First-principles data

We ran HSE06 on Cu on Si's site in diamond cubic Si (Fd-3m) (in its lowest form at each charge) (remark: the spin is unsure; a charge isn't stable at this strain) and found that its ε(+1/0) − E_VBM at +2% (001) biaxial strain, lowest-energy orientation is -0.036 eV. When a missing Mg atom adjacent to a B-for-Mg substitution (v_Mg–B_Mg) in MgO (in its lowest form at each charge) is calculated with HSE06 (remark: the supercell may bias an open shell's anisotropy; a charge isn't stable at this strain; not checked against measurements), the ε(0/-1) − E_VBM at +2% (001) biaxial strain, lowest-energy orientation is 0.585 eV. We ran HSE06 on interstitial H adjacent to an As-on-B antisite defect (Hᵢ–As_B) in cubic AsB (in its lowest form at each charge) (remark: a charge isn't stable at this strain; not checked against measurements) and found that its ε(0/-1) − E_VBM at +2% (001) biaxial strain, lowest-energy orientation is 1.435 eV. We ran HSE06 on substitutional Ru (Ru_C) in cubic diamond (C) (in its lowest form at each charge) (remark: a charge isn't stable at this strain) and found that its ε(+1/0) − E_VBM at +2% (001) biaxial strain, lowest-energy orientation is -0.091 eV. When P on Ge's site next to a vacancy of Si in zinc-blende SiGe (F-43m) (an ordered alloy, in its lowest form at each charge) is calculated with HSE06 (remark: it may have changed its form; a charge isn't stable at this strain; not checked against measurements), the ε(+1/0) − E_VBM at +2% (001) biaxial strain, lowest-energy orientation is -0.010 eV.